Simulation summary

We ran DFT (r2SCAN) on Ni2Pt3Rh4 (C2/m, #12) and found that its mean Ni Bader volume is 10.3 Å3, its mean Rh Bader volume is 13.7 Å3 and its mean Pt Bader volume is 16.1 Å3.
When Al2CuV (P4/mmm, #123) is calculated with DFT (r2SCAN), the CIELAB lightness is 74, the a* coordinate in CIELAB color space is 2, the CIE b* is -1 and the CIELAB chroma C* is 2.
We ran r2SCAN+rVV10 on Y4Bi3Sb (P2/c) and found that its mean Y Bader volume is 17.3 Å3, its mean Bi Bader volume is 44.4 Å3 and its mean Sb Bader volume is 43.4 Å3.
When YScBr6 (C2) is calculated with r2SCAN+rVV10, the NN Sc–Br separation is 2.65 Å and the NN Y–Br separation is 2.78 Å.
We ran DFT (r2SCAN) on NiPt2 (Immm, #71) and found that its EFG Vzz (Ni) is 3.71 ×10²¹ V/m², its ηQ(Ni) is 0.59, its Ni quadrupolar coupling constant CQ (absolute value) is 14.5 MHz and its maximum nickel nuclear quadrupole resonance (NQR) frequency is 7.67 MHz.
When Cu2HgSe2SnTe2 (C2, #5) is calculated with r2SCAN+rVV10, the number of electrons in occupied 3d states per Cu atom is 9.8, the Cu 3d-band center vs. EF (occupied states) is -2.27 eV, the number of electrons in occupied 5d states per Hg atom is 10, the Hg 5d-band center vs. EF (occupied states) is -7.38 eV, the number of electrons in occupied 5s states per Sn atom is 1.4 and the Sn 5s-band center vs. EF (occupied states) is -8.35 eV.
When neodymium oxytungstate (Nd2WO6) (C2/c, #15) is calculated with DFT (r2SCAN), the mean Nd Bader volume is 16.2 Å3, the mean W Bader volume is 9.7 Å3 and the mean O Bader volume is 14.0 Å3.
We ran r2SCAN+rVV10 on MnC6H2O4N2·2H2O (P-1) and found that its average spin moment per Mn atom including induced moments is 5 μB.
When Zr3IrAl3 (Cmcm) is calculated with DFT (r2SCAN), the spectral width of the hyperbolic regime is 0.00 eV and the average interband ε₂ between 800 and 2500 nm is 33.
We ran DFT (r2SCAN) on Ga3GdRu (Pm-3m, #221) and found that its real dielectric function ε1(633 nm) is 4.0 and its ε2 at 633 nm is 21.
We ran r2SCAN+rVV10 on H8N3O2P (P21/c, #14) and found that its pressure derivative of the band gap is 136 meV/GPa, its theoretical V(dE_g/dV) is -3.19 eV, its theoretical V(∂Eg^dir/∂V) is -3.19 eV and its inverse volume compressibility is 23.5 GPa.
When BiCu2O4 (Fddd) is calculated with r2SCAN+U, the Fermi-level DOS projected onto Bi 6s orbitals (per eV per Bi atom) is 0.28, the Fermi-level DOS projected onto Bi 6p orbitals (per eV per Bi atom) is 0.015, the Fermi-level DOS projected onto Cu 3d orbitals (per eV per Cu atom) is 0.12 and the Fermi-level DOS projected onto O 2p orbitals (per eV per O atom) is 0.33.